FeTi2(PO4)3 (space group R-3c)
functional: r²SCAN+U
density ρ: 3.28 g/cm^3
energy relative to the most stable decomposition products: 12 meV atom⁻¹